Calculated properties

Li₁₂Ga₄SO₁₁ (No. 38)
functional: DFT-PBEsol
electron effective mass m*: 0.49 mₑ